{"compound": "P6₃mc phase of ZnO with 1.39% of its oxygen atoms replaced by bromine (5.9×10²⁰ cm⁻³)", "system": "periodic array of neutral dopants, at the undoped r2SCAN lattice, no spin-orbit coupling", "method": "TASK on r2SCAN geometries", "remark": "the same calculation in HSE06 missed its lab check", "calculated change in the band gap (undoped host with as many electrons in jellium) [eV]": -0.029, "rise of the absorption edge (undoped host with as many electrons in jellium) [eV]": 0.857, "optical effective mass (undoped host with as many electrons in jellium) [m_e]": 0.397, "unscreened plasma energy (undoped host with as many electrons in jellium) [eV]": 1.43}
{"compound": "adsorbate-free Ru (0001) facet", "system": "Hf atom (bonded to O and 7 C, and to 3 Ru of the surface) of intact adsorbed Hf(MeCp)2Me(OMe), coverage 0.63 per nm²", "method": "r2SCAN ΔSCF on r2SCAN+rVV10 geometries", "remark": "its lab check passed, but had no case like this; partly dissociated, with a bond stretched by over 18%; its calibration, in a metal, may not carry over; at best metastable, as a reacted form is lower; less sure for a transition metal in a compound", "core-level Hf 4f7/2 binding energy (from the Fermi level, calibrated to one measured line) [eV]": 15.52}
{"compound": "NH2/NH-terminated β-Si3N4(0001) (6.0 and 6.0 nm⁻², respectively)", "system": "reaction N-H* + TiF4 → N-TiF3* + HF (first ligand exchange), 1.50 nm² cell", "method": "r2SCAN+rVV10", "remark": "charges from the smooth valence density", "Bader charge of the reacting H atom at the transition state [e]": 0.71, "Bader charge of the reacting Ti atom at the transition state [e]": 2.31, "Bader charge of the reacting F atom at the transition state [e]": -0.81}
{"compound": "F-terminated α-Al2O3(0001) (10.2 F/nm²)", "system": "ligand transfer F* + AlCl3 → Cl* + AlFCl2, which hands Cl to a top Al atom (originally bonded to 2 O and 2 F), 1.37 nm² cell", "method": "r2SCAN+rVV10", "remark": "the starting site has a lower form", "length of the new Cl-Al bond in the product [Å]": 2.06}
{"compound": "GaP", "system": "Si–vacancy defect pair (Si(Ga)–V(Ga)), charge -1, spin 1/2, about C1 symmetry, nucleus: Si with 4 P at 2.22 to 2.30 Å, part of the defect, 4.54 Å from the atom with the most spin", "method": "HSE06 hybrid DFT", "remark": "the isotropic part lacks core polarization", "principal ²⁹Si hyperfine value (smallest in size) [MHz]": 1.81, "principal ²⁹Si hyperfine value (middle in size) [MHz]": 2.21, "principal ²⁹Si hyperfine value (largest in size) [MHz]": 2.48}
{"compound": "wet-etch cleavage of the Si-O bond of Si(CH2SiH3)(OH)2-OSiH3 by HF2⁻ in water (cluster stand-in for a low-k film or silane monolayer)", "system": "3 further explicit waters, etchant at 1 mol/L, associative path", "method": "PBE0-D3(BJ)/SMD//B3LYP-D4", "remark": "this method missed its lab check", "Gibbs energy barrier at 25 °C (largest rise from the reactants or any minimum reached first) [kJ/mol]": 62.3, "log10 of the Eyring rate per bond in s⁻¹ (25 °C, 1 mol/L of etchant)": 1.9}
{"compound": "Ge(100)-(2×1):H, one H per surface dimer atom", "system": "reaction Ge-H* + SiCl4 → Ge-Cl* + SiHCl3 (ligand's swap with surface hydrogen), 1.28 nm² cell", "method": "transition-state theory on r2SCAN+rVV10", "remark": "not checked against measurements", "log10 of the rate of crossing the barrier in s⁻¹ (from the gas at 1 Torr, per free site, 100 °C)": -15.2, "log10 of the rate of crossing the barrier in s⁻¹ (from the gas at 1 Torr, per free site, 200 °C)": -11.6, "log10 of the rate of crossing the barrier in s⁻¹ (from the gas at 1 Torr, per free site, 300 °C)": -9.3, "log10 of the rate of crossing the barrier in s⁻¹ (from the gas at 1 Torr, per free site, 400 °C)": -7.7, "log10 of the rate constant of crossing the barrier in s⁻¹ (from the adsorbed state, 100 °C)": -8.0, "log10 of the rate constant of crossing the barrier in s⁻¹ (from the adsorbed state, 200 °C)": -3.7}
{"compound": "amorphous GaZnO_x (Ga/Zn = 1/2)", "system": "O atom (bonded to 2 Ga and 1 Zn; 3.68 Å from the defect) at interstitial H (charge -1; as a hydroxyl; nearest metals Zn at 2.4 Å, Ga at 2.6 Å, Zn at 2.6 Å, Ga at 2.6 Å and Zn at 3.0 Å)", "method": "r2SCAN meta-GGA", "remark": "such values missed their lab check; a learned potential made the glass; metals trap two of the electrons, and in HSE06 such forms are almost never as stable as charge +1", "quadrupole coupling C_Q of ¹⁷O [MHz]": -3.93, "field-gradient asymmetry η": 0.69}
{"compound": "dissociation step *Hf(HBr)(NH)Br → *Hf(NH)Br + *HBr on the (100) facet of HfN terminated by both Hf and N", "method": "optB88-vdW//rev-vdW-DF2", "remark": "the same calculation in rev-vdW-DF2 missed its lab check; freeing the products takes more than this barrier; a reactant or product has no intact minimum; further bonds break past the saddle", "activation barrier from the adsorbed reactant [eV]": 0.15}
{"compound": "amorphous oxide with a metal composition of In:Ga:Zn = 1:1:2", "system": "Zn atom (neighbours O at 1.95, 2.00 and 2.00 Å; H at 1.68 Å; nearest metal In at 3.03 Å; 1.68 Å from the defect) at an O vacancy holding two H (charge 0; as two H on metals; the missing O was bonded to 2 In and 2 Zn; nearest metals Zn at 1.8 Å, In at 2.2 Å, In at 2.4 Å, Zn at 2.6 Å and Ga at 3.3 Å)", "method": "r2SCAN ΔSCF", "remark": "not checked against measurements; a learned potential made the glass", "core-level Zn 2p binding-energy shift (relative to its element's mean in the defect-free film) [eV]": 0.27}
{"compound": "thermal ALD of Mo on Mo(321) using Cp2MoH2 followed by HCOOH", "system": "doses: 10 Pa for 2 s then 100 Pa for 10 s, with 5 s purges", "method": "a mean-field microkinetic model on optB88-vdW//rev-vdW-DF2 (worse than guessing on published processes)", "remark": "this model missed its lab check; every site acts as a step edge in the model; the precursor already loosens a ligand as it lands; the model has no sink for the precursor's carbon, so any that stays limits growth; saturation is unsure, as dense layers rebuild the surface; self-limited growth", "net Mo growth per cycle (400 °C) [atoms/nm²]": 2.0}
{"compound": "periodic bulk crystal of La2O3", "space_group": "P-3m1", "system": "etch reaction 1/2 La2O3(s) + 3 HCl(g) + 2 NH3(g) → LaCl3(NH3)2(g) + 1.5 H2O(g)", "method": "RPBE//r2SCAN+rVV10", "remark": "only r2SCAN+rVV10 has a lab check's verdict", "overall reaction energy per atom removed [eV]": -2.34}
{"compound": "amorphous oxide with a metal composition of In:Ga:Zn = 2:3:1", "system": "O atom (bonded to 2 Ga and 1 Zn; to 2 Ga without the defect; 3.92 Å from the defect) at an O vacancy (charge +2; the missing O was bonded to 2 In, 1 Ga and 1 Zn; nearest metals In at 2.0 Å, Zn at 2.0 Å, In at 2.4 Å, Ga at 2.6 Å and Ga at 3.6 Å)", "method": "HSE06 on r2SCAN geometries", "remark": "such values missed their lab check; a learned potential made the glass", "quadrupole coupling C_Q of ¹⁷O [MHz]": -6.64}
{"compound": "monoclinic ZrO2", "space_group": "P21/c", "system": "Al on Zr's site next to Cl on O's site, charge +1, spin 1/2, on the O site with 3 Zr at a mean 2.09 Å, about C1 symmetry, nucleus: Cl with 1 Al at 2.31 Å, 2 Zr at 2.52 to 2.55 Å and 1 O at 2.63 Å, part of the defect, 2.63 Å from the atom with the most spin", "method": "DD-PBE0 on HSE06 geometries", "remark": "this charge is never the stable one", "quadrupole coupling eQVzz/h of ³⁵Cl [MHz]": 18.6, "net spin on the atom (in its Voronoi cell) [electrons]": 0.055}
{"compound": "rhombohedral Bi2Se3", "space_group": "R-3m, #166", "system": "interstitial Ti atom (Ti(i))", "method": "DD-RSH-CAM", "remark": "a lower state may be missing; spin-orbit coupling matters here, and is left out; less sure for a partly filled d or f shell; this method missed its lab check", "transition level above valence band (+3/+2) [eV]": 0.67, "transition level below conduction band (+3/+2) [eV]": 0.08}
{"compound": "Si42C10O64 model of amorphous silicon oxycarbide containing 9 at.% carbon and no hydrogen", "system": "reaction Si-O + H2S → Si-SH + H-O of one molecule with one Si-O bond, at one 1.66 Å bond picked as typical, with the attacked Si bonded to 3 O and 1 C, and the leaving O to 2 Si at an angle of 129° to the bond", "method": "rev-vdW-DF2 on r2SCAN+rVV10 geometries", "remark": "not checked against measurements; the glass is a bond-switching model", "energy of the molecule beside the bond before it reacts (relative to the free gas and the empty glass) [eV]": -0.41}
{"compound": "As2Se3 in non-crystalline form", "system": "reaction Se-Se + H2O → Se-OH + H-Se of one molecule with one Se-Se bond, at one 2.37 Å bond picked as typical, with the attacked Se bonded to 1 Se and 1 As, and the leaving Se to 1 Se and 1 As at an angle of 101° to the bond", "method": "r2SCAN+rVV10", "remark": "this method missed its lab check on reaction energies; a learned potential made the glass", "free energy of reaction (each gas at 1 bar, 25 °C) [eV]": 1.51, "free energy of reaction (each gas at 1 bar, 400 °C) [eV]": 2.06, "free energy of reaction (each gas at 1 bar, 900 °C) [eV]": 2.76}
{"compound": "initially bare Si(100), with buckled dimers (p(2×2)), then modified (added H: 1.7 per nm²)", "system": "recoil ejection of H from the surface, kick along the outward normal to the H atom, which has 1 H-Si bond to the surface and is outermost, 1.18 nm² cell at 0 K, one trajectory after a recoil of 3.689 eV", "method": "r2SCAN molecular dynamics", "greatest force pulling the H back [eV/Å]": 2.90, "rise of the H at the greatest force [Å]": 0.53, "angle of its flight from the normal (as the H comes clear) [degrees]": 27, "kinetic energy of its lateral motion (as the H comes clear) [eV]": 0.05, "kinetic energy of the slab (as the H comes clear) [eV]": 0.03, "largest displacement in the slab (as the H comes clear) [Å]": 0.08}
{"compound": "rutile TiO2", "system": "Cu replacing Ti (Cu(Ti)), net spin 4 μB at charge +1 and 3 μB at charge 0", "method": "HSE06 hybrid DFT", "remark": "the same atoms are lower as another defect; depends on the cell's size; such energies were too low in their lab check", "vertical emission energy if radiative (electron capture at charge +1) [eV]": 1.84}
{"compound": "MoP", "space_group": "P-6m2, #187", "system": "freestanding 1.13-nm-thick (11-20)-oriented thin film, 7 atomic layers, with 5.6 H atoms/nm² adsorbed in an ordered layer on the top face, 300 K, current along [1-100]", "method": "r2SCAN meta-GGA", "remark": "not checked against measurements; magnetic here, unlike the bulk, perhaps spuriously; functionals differ widely on its moments", "ballistic conductance per width [G₀/nm]": 3.65, "ballistic conductance per cross-sectional area [×10¹⁵ S/m²]": 0.250, "ratio to the bulk's ballistic conductance per area": 0.421, "ratio to the bulk's conductivity (at the same constant relaxation time)": 0.199, "share of the ballistic conductance in the majority spin channel [%]": 51, "ratio to the clean film's ballistic conductance (along the same crystal direction)": 0.840}
{"compound": "otherwise adsorbate-free InN(10-10) surface", "system": "reaction H2(g) + C2H5* → H* + C2H6(g) (exchange with a surface group; the molecule's H atom bonds to the surface group's C atom, and the rest of the molecule stays on the surface) at a surface In atom, a neighbouring N bears H, 1.61 nm² cell", "method": "HSE06-D3(BJ)//r2SCAN+rVV10", "remark": "not checked against measurements", "activation barrier (from the adsorbed state) [eV]": 1.16, "transition-state energy (relative to the separated reactants) [eV]": 0.98, "reverse barrier (from the adsorbed products) [eV]": 1.21, "overall barrier (largest rise from any state to a later one, desorption included) [eV]": 1.16}
{"compound": "hydroxylated (101) surface of α-cristobalite SiO2, 4.9 OH nm⁻², all single silanols", "system": "reaction O-As(OEt)2* + Sb(SiMe3)3 → O-As(OEt)(Sb(SiMe3)2)* + SiMe3(OEt) (ligand swap with a co-reactant; following O-H* + As(OEt)3 → O-As(OEt)2* + EtOH; the grafted As is bonded to one O of the surface), 1.63 nm² cell", "method": "r2SCAN+rVV10", "remark": "not checked against measurements", "adsorption energy before reaction (negative if bound) [eV]": -0.82, "reaction energy (from the separated reactants to the separated products) [eV]": -0.79, "reaction energy (from the separated reactants to the separated products, at the best site found) [eV]": -0.96, "reaction energy (from the separated reactants to the adsorbed products, before desorption) [eV]": -1.24, "desorption energy of the gaseous product [eV]": 0.45}
{"compound": "CH3NC(CH3)NCH2 adsorbed on Co/Si-terminated CoSi2(110)", "method": "rev-vdW-DF2", "zero-point energy change on adsorption [eV]": 0.1, "net Bader charge on the adsorbate [e]": -1.24, "work function change on adsorption (one adsorbate per 1.21 nm²) [eV]": -1.06, "highest harmonic wavenumber of the adsorbate [cm-1]": 3065}
{"compound": "hydroxylated rutile SnO2(110), with 4.7 terminal OH and 4.7 bridging OH per nm²", "system": "surface O atom (bonded to H and Sn, and to Ga of the adsorbate; donating an H bond to O; 0.1 Å above the adsorbate-free surface's top heavy atom) beside the adsorbed product of the step O-GaMe2* + H2O → O-GaMe(OH)* + CH4 (earlier: GaMe3 binds at O-H and loses Me as CH4), coverage 0.78 per nm²", "method": "r2SCAN on r2SCAN+rVV10 geometries", "remark": "the product may have lower forms", "Bader charge of O (ground state) [e]": -1.32, "Bader charge of O (with the core hole, counting its charge) [e]": -0.84}
{"compound": "H2 adsorbed on Si-terminated MnP-type RhSi(011) (axes b < a < c) precovered with 8.8 Cl per nm²", "system": "1.58 nm² cell", "method": "rev-vdW-DF2", "net Bader charge on the adsorbate [e]": 0.04, "work function change on adsorption [eV]": -0.04, "highest harmonic wavenumber of the adsorbate [cm-1]": 3183}
{"compound": "amorphous oxide with a metal composition of In:Ga:Zn = 3:2:1", "system": "O atom (bonded to 3 In and 1 Ga; 3.05 Å from the defect) at an O vacancy (charge 0; the missing O was bonded to 3 In and 1 Zn; nearest metals In at 1.9 Å, Zn at 1.9 Å, In at 2.1 Å, In at 3.2 Å and Zn at 3.5 Å)", "method": "r2SCAN meta-GGA", "remark": "not checked against measurements; a learned potential made the glass; it may ionize in a larger cell; with the core hole its sign may differ", "initial-state O 1s binding-energy shift (relative to its element's mean in the defect-free film) [eV]": -0.01, "initial-state O 1s binding-energy shift (relative to the same atom without the defect) [eV]": 0.07}
{"compound": "AlN(0001) with 75% OH and 25% H2O on the top-layer Al sites", "system": "Cl atom (bonded to Mo; one of 2 alike) of intact adsorbed MoO2Cl2, coverage 1.00 per nm²", "method": "HSE06 ΔSCF on r2SCAN+rVV10 geometries", "remark": "its lab check passed, but had no case like this; the slab has an unscreened polarization field; the surface is metastable, as it has a lower form; the slab's own field lowers the top's lines by roughly 0.55 eV against the substrate's; less sure, as electrons probably drifted into a level that the hole pulls down", "core-level Cl 2p3/2 binding energy (from the vacuum level of the adsorbate-free surface, calibrated to one measured line) [eV]": 203.92}
{"compound": "antiparallel bilayer of GaSe-type AlS on HfS2 sliding from AbC AccA to AbC BaaB stacking", "system": "sites lettered from the bottom, anions in capitals, strained to a common lattice", "method": "rev-vdW-DF2", "remark": "not checked against measurements; this method probably binds layers somewhat too strongly", "interlayer binding energy (in AbC AccA stacking) [meV/Å²]": 18.00, "sliding barrier (out of AbC AccA stacking) [meV per unit cell]": 19.04, "sliding barrier per area (out of AbC AccA stacking) [meV/Å²]": 1.705, "sliding barrier (out of AbC BaaB stacking) [meV per unit cell]": 6.60}
{"compound": "Al3Hf", "space_group": "I4/mmm", "system": "free-standing 1.05 nm diameter [100] nanowire, D022 structure, 20 atoms per repeat, as Al15Hf5", "method": "r2SCAN meta-GGA", "remark": "partly reconstructed from the ideal cut", "density of states at the Fermi level [states/(eV atom)]": 0.545}
{"compound": "am-Ga2O3", "system": "Ga atom (bonded to 4 O; 3.60 Å from the defect) at an O vacancy (charge 0; the missing O was bonded to 3 Ga; nearest metals Ga at 1.4 Å, Ga at 1.6 Å, Ga at 2.3 Å, Ga at 3.1 Å and Ga at 3.6 Å)", "method": "r2SCAN meta-GGA", "remark": "such values missed their lab check; a learned potential made the glass; the sign means little, as η is near 1", "quadrupole coupling C_Q of ⁷¹Ga [MHz]": 17.3, "field-gradient asymmetry η": 0.96}
{"compound": "HBr adsorbed on the clean ZrN(100) surface", "system": "coverage 0.73 per nm², reacted: split into Br (on Zr) and H (on Zr), 1 Br-H bond opened", "method": "r2SCAN+rVV10", "remark": "the program warned about an electronic state", "net Bader charge on the adsorbate's original atoms [e]": -1.35, "work function change on adsorption [eV]": 1.25}
{"compound": "Re", "space_group": "P63/mmc, #194", "system": "in tension along [10-10], other stresses relaxed", "method": "r2SCAN meta-GGA", "remark": "in r2SCAN the structure is unstable, or nearly so, even before it's strained", "strain energy (at 1% tensile strain) [meV/atom]": 2.1, "strain energy (at 2.5% tensile strain) [meV/atom]": 12.9, "strain energy (at 5% tensile strain) [meV/atom]": 48.0, "strain energy (at 7.5% tensile strain) [meV/atom]": 99.2, "strain energy (at 10% tensile strain) [meV/atom]": 162.4, "strain energy (at 12.5% tensile strain) [meV/atom]": 236.4}